Calculated properties

ZrMn4Al8 (I4/mmm) by DFT (r2SCAN) → elongation of the equilibrium crystal habit 1.03, flatness of the minimum-surface-energy crystal shape 1, Wulff area fraction of the main facet family 26 %, area-averaged γ of the equilibrium crystal shape (ECS) 1.70 J/m2, energy of formation for a particle 5 nanometres in size -0.148 eV/atom, equilibrium crystal shape (ECS) sphericity Ψ 0.97
HfZr2O (C2/c) by DFT (LDA) → E_form -1.58 eV/atom
YGe3 (Cmcm), temperature: 900, phases: crystal by DFT (r2SCAN) → AIMD crystal volume at 900 K 21.55 Å³ per atom
Sc3SbSe2 (P-3m1) by r2SCAN+rVV10 → E_form of the lowest-energy stoichiometric antisite pair 6.99 eV
wurtz-stannite Ag2HgGeS4 (Pmn2_1, #31) by hybrid DFT (HSE06) → E_form -0.32 eV/atom
DyRh3Si2 (P6/mmm, #191) by DFT (r2SCAN) → crystal density 9.23 g/cm3, E_compound − E_competing phases 52 meV per atom, density of states at the Fermi energy 0.24 per eV per atom
Ba2MgTeO6 (Fm-3m, #225) by DFT (r2SCAN) → E_form -2.54 eV/atom
Ti5MoN6 (P3_112, #151) by DFT (r2SCAN) → crystal density 6.07 g/cm3, E_compound − E_competing phases 33 meV per atom, E_coh 6.49 eV/atom, density of states at the Fermi energy 0.45 per eV per atom
Cs12RhIr3F28 (Immm) by DFT (r2SCAN) → crystal density 5.16 g/cm3, E_compound − E_competing phases -1 meV per atom, E_coh 3.88 eV/atom
LaTiSbO6 (P312) by DFT (r2SCAN) → E_form -2.84 eV/atom
Fe6CoGa (P4/mmm, #123) by DFT (r2SCAN) → atomic volume 11.9 Å³ per atom
Ag2IrO4 (C2/m, #12) by DFT (r2SCAN) → B0 116 GPa